Formula, System, Method, Remark, Result
V_O close to the interface in SiO₂/Si(001) model 3, "0.9 Å into the Si from interface 1, total charge 0, reaction: Si-Si + H2 → Si-H + H-Si", r²SCAN + transition-state theory with a kT/h prefactor, one path at one site in one model; not checked against measurements, log10 of the zero-point-corrected forward rate per second (at 125 °C) -5.6; log10 of the zero-point-corrected forward rate per second (at 400 °C) 2.2; log10 of the zero-point-corrected reverse rate per second (at 125 °C) -11.8; log10 of the zero-point-corrected reverse rate per second (at 400 °C) -1.4
a Si dangling bond (backed by three O) near the interface of nitrided SiO2 on Si0.75Ge0.25(110) strained to Si, "6.1 Å into the amorphous SiO2 from interface 1, total charge 0, reaction: Si• + HF → Si-F + H", HSE06 + transition-state theory with a kT/h prefactor, "one path at one site in one model; the released atom ends up bonded, not free; the reactants have a lower arrangement; not checked against measurements", log10 of the zero-point-corrected forward rate per second (at 125 °C) 3.0; log10 of the zero-point-corrected forward rate per second (at 400 °C) 7.3
Si dangling bond with two Si and one O back bonds near the Si(001)/HfSiO₄ interface, "0.7 Å into the Si from interface 1, the upper (001) face of Si against HfSiO4, total charge 0, reaction: Si-H → bare Si + H in a nearby bond", HISS + transition-state theory with a kT/h prefactor, one path at one site in one model; the same calculation in HSE06 missed its lab check, log10 of the zero-point-corrected forward rate per second (at 125 °C) -26.2; log10 of the zero-point-corrected forward rate per second (at 400 °C) -10.0; log10 of the zero-point-corrected reverse rate per second (at 125 °C) 1.8; log10 of the zero-point-corrected reverse rate per second (at 400 °C) 6.6
an O vacancy near the interface of amorphous HfO2 on amorphous SiO2 (model 2), "5.3 Å into the amorphous SiO2 from interface 1, total charge 0, reaction: Si-Si + H2 → Si-H + H-Si", r²SCAN+rVV10 + transition-state theory with a kT/h prefactor, one path at one site in one model; not checked against measurements, log10 of the zero-point-corrected forward rate per second (at 125 °C) -10.4; log10 of the zero-point-corrected forward rate per second (at 400 °C) -0.7; log10 of the zero-point-corrected reverse rate per second (at 125 °C) -23.2; log10 of the zero-point-corrected reverse rate per second (at 400 °C) -8.2